bixbyite scandium sesquioxide, substitutional As on the O site (As_O)
functional: HSE06
dNN(As–O) at q = +1: 1.89 Å
displacement of As from the lattice site in charge state +1: 0.86 Å
dNN(As–Sc) at q = -1: 2.37 Å
displacement of As from the lattice site in charge state -1: 0.53 Å

bare Ru(0001) surface, reaction C6H18NSi2* + H2O → SiMe3(NHSiMe3) + OH* at a full inhibitor layer of hexamethyldisilazane (bound by SiMe3(NHSiMe3) → Si2C6H18N* + ½ H2; 1.9 per nm²), surface cell area 1.57 nm², p = 10 Pa
functional: transition-state theory on r²SCAN+rVV10
remark: this method missed its lab check on layers' densities and losses
Arrhenius activation energy for reaction from the adsorbed state (250 °C): 0.66 eV
log10 of the frequency factor for reaction of the adsorbed molecule in s⁻¹ at 250 °C: 13.4
log10(k/s⁻¹) from the adsorbed state at 250 °C: 7.1
lg(k_rev/s⁻¹), T = 250 °C: 7.2
Ea for desorption of the gaseous product (Arrhenius, 250 °C): 0.94 eV
log10(ν_des / s⁻¹) of the gaseous product at 250 °C: 17.5

free pair of neutral oxygen and osmium atoms, lowest-lying state found, central collision (b = 0), energy in the centre-of-mass frame
functional: scalar-relativistic ωB97M-V
remark: not checked against measurements
minimum interatomic separation R_min in a collision at 300 eV: 0.680 Å
minimum interatomic separation R_min in a collision at 1000 eV: 0.4828 Å
minimum interatomic separation R_min in a collision at 3000 eV: 0.328 Å

gas-phase dissociative ionization e⁻ + Si(NMe2)3(OiPr) → Si(NMe2)2(OiPr) + NMe2⁺ + 2 e⁻
functional: r²SCAN-D4//ωB97X-D3(BJ)
remark: not checked against measurements; a ground state's spin is unsure; the ion is taken intact, though it has a lower isomer
thermochemical reaction threshold ΔE(0 K): 12.49 eV

wurtzite AlN co-doped with Mg (16.7% of cation sites) and Ti (16.7% of cation sites), (0001) film, εxx = εyy = +3%, single SQS cell (Al32Mg8Ti8N48)
functional: HSE06 on r²SCAN+rVV10 geometries
remark: this method missed its lab check
theoretical band gap Eg (counting any defect levels): 2.7 eV

F_i in low-density a-InGaZnO4 (ρ = 4.75 g/cm³), defect charge -1, fluoride anion with Zn–F bonds of 1.96 Å, 2.15 Å and 2.27 Å
functional: r2SCAN
remark: a learned potential made the glass
highest harmonic wavenumber of the defect with the host atoms frozen: 360 1/cm
Bader charge of that F: -0.79 e

substitutional Hf on the W site in freestanding 2H-WSe2 monolayer
functional: rev-vdW-DF2
remark: such values missed their lab check
(0/+) level relative to the valence band maximum: -0.22 eV
(0/+) level's depth below the conduction band minimum: 1.82 eV
vacuum-referenced (+1/0) charge transition level: -5.53 eV
(-/0) level relative to the valence band maximum: 0.53 eV
(-/0) level's depth below the conduction band minimum: 1.07 eV
vacuum-referenced (0/-1) charge transition level: -4.78 eV

Si(001)-(2×1):H, reaction SiCl2(g) + H* → SiHCl2* (insertion in a surface bond) at a surface Si atom, lateral cell area of 2.36 nm²
functional: transition-state theory on ωB97M-V//r²SCAN+rVV10
remark: not checked against measurements
log10(rate/s⁻¹) per free site from the gas at 1 Torr, 400 °C: -1.0
log10(rate/s⁻¹) per free site from the gas at 1 Torr, 600 °C: -0.4
log10(rate/s⁻¹) per free site from the gas at 1 Torr, 800 °C: 0.0
log10(rate/s⁻¹) per free site from the gas at 1 Torr, 1000 °C: 0.4
log10 of the rate constant in s⁻¹ from the adsorbed state at 400 °C: 6.4
log10 of the rate constant in s⁻¹ from the adsorbed state at 600 °C: 7.8

hydroxylated α-Al2O3(0001), with 15.3 bridging OH per nm², O atom (bonded to C and Hf; one of 4 alike) of intact adsorbed Hf(OiPr)4, coverage 0.73 per nm²
functional: r²SCAN on r²SCAN+rVV10 geometries
Bader charge on O in the ground state: -1.22 e
atoms-in-molecules (AIM) charge on O with the core vacancy present and its charge counted: -0.71 e
extra electrons in the adsorbate's Bader volumes with the core hole relative to the ground state (overestimate of charge transfer): 0.11
max–min spread in initial-state O 1s chemical shifts among like atoms: 0.13 eV

As in place of one Si atom in the top plane of the Si-terminated MnP-type RhSi(011) surface, crystal axes b, a, c in order of increasing length
functional: RPBE on rescaled rev-vdW-DF2 geometries
remark: the same calculation in rev-vdW-DF2 missed its lab check on pure metals
reaction energy of As-for-Si substitution by AsH3 gas, with 3/2 H2(g) and solid Si as by-products: -0.37 eV
segregation energy relative to the equivalent site 4.2 Å below the surface (negative if this site is favored): -0.77 eV

gas-phase dissociative electron attachment e⁻ + LiMe → Li + CH3⁻
functional: CCSD(T)//ωB97X-D3(BJ)
remark: not checked against measurements
thermochemical reaction threshold ΔE(0 K): 1.98 eV

N_O defect in a-In-Ga-Zn-O with a cation ratio of In:Ga:Zn = 2:3:1, at the oxygen site bound to gallium at 1.94 and 2.06 Å and to indium at 2.23 and 2.37 Å prior to defect formation
functional: HISS
remark: a learned potential made the glass; not checked against measurements, and a related check on crystals missed; one site in one model
energy of the oxygen vacancy filling reaction with half a molecule of N2 (defect charge 0 unfilled and -1 filled, Fermi level at the conduction band minimum, negative if favoured): -1.03 eV
energy of the oxygen vacancy filling reaction with half a molecule of N2 (defect charge +2 unfilled and -1 filled, Fermi level at the conduction band minimum, negative if favoured): -1.60 eV

unimolecular decomposition of SiF2Br2(g) to SiFBr2(g) and F(g)
functional: CCSD(T)//ωB97X-D3(BJ)
remark: not checked against measurements
dissociation energy at 0 K: 6.68 eV

a-In-Zn-O (cation ratio In:Zn = 1:2), In atom (bonded to 5 O; 3.21 Å from the defect) at an O vacancy holding one H (charge -1; as H on metal; the missing O was bonded to 1 In and 2 Zn; nearest metals Zn at 1.8 Å, Zn at 2.0 Å, In at 2.2 Å, In at 3.2 Å and Zn at 3.3 Å)
functional: r2SCAN
remark: not checked against measurements; a learned potential made the glass; it may ionize in a larger cell; metals trap two of the electrons, and in HSE06 such forms are almost never as stable as charge +1; without the cell's charged background, about 0.2 eV higher per unit of positive charge; with the core hole its sign may differ
initial-state In 1s core-level shift (CLS) from the mean In binding energy in the defect-free film: 0.17 eV
In 1s binding energy shift in the initial-state approximation, relative to the same atom without the defect: -0.08 eV

rhombohedral aluminium trifluoride, interstitial N (N_i), Δμi = 0 for all elements, relative to the elemental phases
functional: r²SCAN with HSE06 band edges
remark: a lower state may be missing; not checked against measurements
formation energy with the Fermi level at midgap: 5.55 eV
equilibrium charge state for a mid-gap Fermi level: 0.00 e

elementary step CH2CHCH(CH2)O* + * → CH2CHCHCH2* + O* on Mo(110)
functional: rev-vdW-DF2
r(C···O) of the scissile bond in the transition structure: 1.76 Å
magnitude of the imaginary vibrational wavenumber at the saddle point, slab kept rigid: 456 1/cm
net Bader charge of the adsorbate at the transition state: -1.66 e
ZPVE correction to the forward barrier height: -0.04 eV